Computed values

Formula; Space group; System; Functional; Remark; Result
AgLa4Te12; Cm, no. 8; -; r²SCAN+rVV10; with most of the surface rearranged; "weighted surface energy γ̄ (Wulff shape) 0.45 J/m2; percentage area of the main crystallographic form in the equilibrium habit 35 %; flatness of the equilibrium crystal shape 1.71; elongation of the equilibrium crystal shape 1.02; equilibrium crystal shape (ECS) sphericity Ψ 0.88; formation energy at a particle size of 5 nm -1.035 eV atom⁻¹"
Al3KGe; P4/nmm, no. 129; -; r²SCAN+rVV10; -; "weighted surface energy γ̄ (Wulff shape) 0.31 J/m2; percentage area of the main crystallographic form in the equilibrium habit 60 %; flatness of the equilibrium crystal shape 3.38; elongation of the equilibrium crystal shape 1; equilibrium crystal shape (ECS) sphericity Ψ 0.72; formation energy at a particle size of 5 nm -0.014 eV atom⁻¹"
KGe3As3; C2/m; -; r²SCAN+rVV10; -; "weighted surface energy γ̄ (Wulff shape) 0.36 J/m2; percentage area of the main crystallographic form in the equilibrium habit 27 %; flatness of the equilibrium crystal shape 1.24; elongation of the equilibrium crystal shape 1.99; equilibrium crystal shape (ECS) sphericity Ψ 0.83; formation energy at a particle size of 5 nm -0.144 eV atom⁻¹"
Cd4Ti8N7; P-3m1; face: (0 1 5); DFT-PBEsol; -; "weighted surface energy γ̄ (Wulff shape) 0.91 J/m2; percentage area of the main crystallographic form in the equilibrium habit 54 %; flatness of the equilibrium crystal shape 2.58; elongation of the equilibrium crystal shape 1; equilibrium crystal shape (ECS) sphericity Ψ 0.74; formation energy at a particle size of 5 nm -1.347 eV atom⁻¹"
Al3Sc2La3O12; Ia-3d, no. 230; -; DFT-r2SCAN; with most of the surface rearranged; "weighted surface energy γ̄ (Wulff shape) 1.60 J/m2; flatness of the equilibrium crystal shape 1; elongation of the equilibrium crystal shape 1; equilibrium crystal shape (ECS) sphericity Ψ 0.96; formation energy at a particle size of 5 nm -3.494 eV atom⁻¹"
Al23O7; P3m1, no. 156; -; r²SCAN+rVV10; -; "weighted surface energy γ̄ (Wulff shape) 0.75 J/m2; percentage area of the main crystallographic form in the equilibrium habit 63 %; flatness of the equilibrium crystal shape 3.2; elongation of the equilibrium crystal shape 1; equilibrium crystal shape (ECS) sphericity Ψ 0.71; formation energy at a particle size of 5 nm -1.111 eV atom⁻¹"
Hf15Y12N28; R-3m, no. 166; -; DFT-PBEsol; -; "weighted surface energy γ̄ (Wulff shape) 1.03 J/m2; percentage area of the main crystallographic form in the equilibrium habit 71 %; flatness of the equilibrium crystal shape 4.47; elongation of the equilibrium crystal shape 1; equilibrium crystal shape (ECS) sphericity Ψ 0.62; formation energy at a particle size of 5 nm -1.735 eV atom⁻¹"
Ta41Sb6Se10; C2, no. 5; -; DFT-r2SCAN; -; "weighted surface energy γ̄ (Wulff shape) 0.67 J/m2; percentage area of the main crystallographic form in the equilibrium habit 70 %; flatness of the equilibrium crystal shape 4.85; elongation of the equilibrium crystal shape 1.03; equilibrium crystal shape (ECS) sphericity Ψ 0.61; formation energy at a particle size of 5 nm -0.119 eV atom⁻¹"